First-principles data

HSE predicts that a La-on-Hf substitution adjacent to a Nb-on-Hf substitution (La_{Hf}–Nb_{Hf}) in m-HfO2 (ground-state structure at each charge state q) (remark: the supercell may bias an open shell's anisotropy; not checked against measurements) has a min eig(Pij), elastic dipole tensor, q = -1, EF − E_VBM = 0 (positive for expansion) of 10.9 eV, an intermediate principal double-force moment of the defect (elastic dipole, positive = expansive), charge -1, Fermi level at the top of the valence band of 16.5 eV and a maximum principal elastic dipole, charge -1, EF − E_VBM = 0 (positive for expansion) of 21.6 eV.